one-shot HSE06 on r2SCAN+rVV10 orbitals and geometries gives a slab model of the monoclinic HfO₂ (100) surface (P21/c, free-standing, 6 cation layers) (after adsorption of 1 HCl per 27 Å² on each of the two surfaces) (remark: not checked against measurements; sensitive to the arrangement of H; the k-mesh can miss a band edge) an ionisation energy I (mean of top and bottom faces) of 9.04 eV, an electron affinity χ (two-surface average) of 3.60 eV and a computed band gap (counting any surface states) of 5.44 eV. r2SCAN+rVV10 predicts that an antiparallel bilayer of GaS on H-MoTe2 midway between AbA BaaB and AbA CbbC stacking (anion positions in capital letters, lowest plane first, strained to remove the lattice mismatch) (remark: not checked against measurements) has an energy relative to AbA BaaB stacking of 19.44 meV per unit cell, a d_int (distance between the layers' facing atomic planes) of 3.541 angstrom and a ΔV (top vacuum − bottom vacuum) of 32.4 mV.